Relaxed structures from a DFT study of Sc on Hf's site next to Zr on Hf's site in HfO2 (Pca21)

They can include metastable forms, forms that only their symmetry keeps from distorting, and reference structures, such as a clean host or a free molecule. Many lattices were held, and may come from another functional. Learned potentials proposed many of the starting structures, and made any amorphous part.

A supercell with the defect (46 Hf, 96 O, 1 Sc and 1 Zr atoms, net moment 1 μB), relaxed in HSE06:
144
Lattice="-5.2461 -10.0602 5.0588 -5.2461 5.0301 -10.1176 5.2461 -5.0301 -10.1176" pbc="T T T"
Hf -0.18 -1.173 -17.696
O -1.427 -4.847 -16.443
O -1.407 0.191 -16.431
O -0.715 -2.174 -15.888
Zr -2.473 -6.232 -15.172
Hf 0.166 -3.858 -15.167
Hf -2.449 -1.172 -15.167
Sc -5.015 -9.012 -15.113
O -3.849 -5.207 -13.908
O -1.21 -4.833 -13.903
O -3.837 -0.184 -13.913
O -1.215 0.187 -13.908
O -4.541 -2.852 -13.368
O 0.714 -2.856 -13.359
O -1.917 -2.167 -13.358
O -4.524 -7.878 -13.329
O -1.906 -7.202 -13.349
Hf 2.461 -3.869 -12.658
Hf -2.816 -8.882 -12.639
Hf -5.421 -6.218 -12.633
Hf -0.173 -6.194 -12.644
Hf -2.798 -3.858 -12.642
Hf -0.175 -1.173 -12.64
Hf -2.801 1.179 -12.635
O -4.037 -10.248 -11.366
O -1.413 -9.865 -11.387
O -4.031 -5.216 -11.38
O 1.216 -5.188 -11.387
O 3.835 -4.855 -11.406
O -1.409 -4.835 -11.382
O -4.035 -0.191 -11.383
O -1.413 0.185 -11.381
O -3.324 -7.892 -10.813
O -5.953 -7.196 -10.823
O -0.703 -7.182 -10.831
O -3.324 -2.859 -10.835
O 1.999 -2.836 -10.839
O -5.955 -2.17 -10.839
O -0.681 -2.17 -10.83
O -3.317 2.146 -10.811
Hf -2.461 -11.224 -10.119
Hf -5.074 -8.881 -10.103
Hf 0.18 -8.861 -10.133
Hf -2.452 -6.197 -10.114
Hf 2.814 -6.184 -10.113
Hf -5.075 -3.855 -10.112
Hf 0.177 -3.859 -10.107
Hf -2.45 -1.171 -10.111
Hf -5.071 1.174 -10.107
O -1.219 -9.849 -8.875
O -3.838 -5.214 -8.855
O 1.404 -5.215 -8.857
O -6.464 -4.843 -8.859
O -1.208 -4.835 -8.86
O -3.839 -0.195 -8.853
O -6.464 0.183 -8.855
O -1.217 0.184 -8.853
O -3.835 -10.245 -8.838
O 4.01 -4.868 -8.832
O -1.903 -12.221 -8.29
O -4.544 -7.886 -8.293
O 0.7 -7.89 -8.306
O -7.167 -7.196 -8.303
O -1.923 -7.188 -8.299
O 3.326 -7.216 -8.306
O -4.542 -2.86 -8.305
O 0.72 -2.845 -8.324
O -7.167 -2.171 -8.309
O -1.915 -2.173 -8.307
O -4.55 2.16 -8.293
Hf -0.162 -11.19 -7.674
Hf -2.804 -8.873 -7.574
Hf 2.448 -8.878 -7.58
Hf -5.427 -6.19 -7.587
Hf -0.173 -6.2 -7.585
Hf -8.065 -3.857 -7.571
Hf -2.8 -3.855 -7.582
Hf 2.464 -3.859 -7.592
Hf -5.428 -1.178 -7.579
Hf -0.183 -1.175 -7.577
Hf -2.807 1.176 -7.583
O 1.156 -10.265 -6.326
O -4.052 -10.232 -6.307
O -1.424 -9.908 -6.331
O -9.22 -5.283 -6.34
O -4.026 -5.221 -6.326
O 1.218 -5.218 -6.326
O -6.639 -4.826 -6.327
O -1.404 -4.839 -6.328
O -4.044 -0.184 -6.322
O -1.415 0.188 -6.328
O -0.73 -12.283 -5.809
O -3.326 -7.894 -5.763
O 1.913 -7.899 -5.774
O -5.955 -7.191 -5.782
O -0.713 -7.206 -5.786
O -8.607 -2.852 -5.803
O -3.329 -2.859 -5.779
O 1.919 -2.857 -5.779
O -5.949 -2.178 -5.778
O -0.708 -2.171 -5.78
O -3.328 2.171 -5.768
Hf -7.698 -6.198 -5.061
Hf -2.449 -6.195 -5.055
Hf -5.072 -3.861 -5.053
Hf 0.182 -3.851 -5.052
Hf -2.451 -1.175 -5.054
Hf -2.515 -11.171 -5.017
Hf -5.095 -8.865 -5.046
Hf 0.166 -8.878 -5.048
O -3.855 -10.224 -3.781
O -1.219 -9.878 -3.806
O -9.073 -5.257 -3.764
O -3.836 -5.213 -3.796
O -6.464 -4.842 -3.799
O -1.212 -4.843 -3.8
O -3.84 -0.193 -3.798
O -1.218 0.196 -3.805
O -1.914 -7.198 -3.251
O -1.913 -2.167 -3.254
O -1.925 -12.213 -3.243
O -4.545 -7.878 -3.24
O -7.158 -7.208 -3.242
O -4.539 -2.856 -3.245
O 0.707 -2.856 -3.242
Hf -2.8 -8.866 -2.51
Hf -5.43 -6.192 -2.521
Hf -0.172 -6.196 -2.525
Hf -2.796 -3.848 -2.526
Hf -0.168 -1.159 -2.515
O -4.036 -10.243 -1.268
O -1.413 -9.865 -1.266
O -4.032 -5.206 -1.268
O -1.408 -4.839 -1.268
O -3.333 -7.88 -0.725
O -5.956 -7.185 -0.705
O -3.327 -2.844 -0.725
O -0.699 -2.17 -0.712
Hf -2.454 -11.228 0.007
Hf -5.077 -8.883 -0.001
Hf -2.441 -6.201 0.004
O -3.849 -10.235 1.255
O -3.843 -5.21 1.255
O -4.54 -7.871 1.785
